Q: What does HSE06 hybrid DFT give for the Mg_Al–N_O complex in corundum (Al2O3) (charge +3, spin 1/2, about C1 symmetry, nucleus: Al with 5 O at 1.73 to 1.92 Å, 2.34 Å from the atom with the most spin) (remark: the isotropic part lacks core polarization)?
A: The isotropic component of the aluminum-27 hyperfine interaction is -3.32 MHz and the ²⁷Al dipolar hyperfine coupling b (A_∥ = a_iso + 2b) is 1.13 MHz.

Q: What does DD-PBE0 on HSE06 geometries give for the O_N–O_N complex in wurtzite AlN (charge +1, spin 1/2, about Cs symmetry, nucleus: Al with 3 N at 1.85 to 1.88 Å and 1 O at 1.87 Å, 3.21 Å from the atom with the most spin, mean of 2 alike) (remark: this charge is never the stable one; the isotropic part lacks core polarization)?
A: The isotropic component of the aluminum-27 hyperfine interaction is 26.6 MHz and the ²⁷Al dipolar hyperfine coupling b (A_∥ = a_iso + 2b) is 1.78 MHz.